compound; space group; case; method; remark; result; measured
Rb3K3TeS2Se3; R3; -0.75% uniaxial strain along [1-100]; HSE06; -; "lattice constant a 9.152 Å; lattice constant c 18.57 Å; density 2.950 g/cm³; mean distance to the nearest neighbour 2.868 Å; shortest distance from Rb to its first shell of neighbours 3.517 Å; longest distance from Rb to its first shell of neighbours 4.488 Å"; -
C2CrMoVW; P4mm; -; HSE06; -; "elastic constant C33 551.8 GPa; elastic constant C44 155.9 GPa; Poisson's ratio (Hill average) 0.258; longitudinal speed of sound in a polycrystal 7.563 km/s; transverse speed of sound in a polycrystal 4.322 km/s; elastic Debye temperature 646.2 K"; -
CSiSn; Cm; -; r²SCAN; -; mean distance from the Sn site to its first shell of neighbours 2.277 Å; -
CaFeO4; I41/a; -; SevenNet-0 (machine-learned potential); without LO-TO splitting; highest zone-center phonon frequency 637 cm-1; -
Al5Cu4Pt; P4/mmm; -; r²SCAN; -; formation energy -0.36 eV/atom; -
Hf2NbO8Sn; Cmm2; -; HSE06; -; formation energy -2.81 eV/atom; -
spinel MgO4V2; Fd-3m; biaxial ε∥ = +1%, (001) plane; PBEsol+DMFT; not the ground state; "largest lasting moment of a d shell in the paramagnet 1.921 μB; largest instantaneous moment of a d shell 2.140 μB"; -
Ga3InSb4; P-43m; -; evGW@r2SCAN; -; theoretical smallest direct gap 0.579 eV; Ga0.75In0.25Sb (alloy, F-43m): band gap 0.5 eV (polycrystal, 300 K, electrical and optical)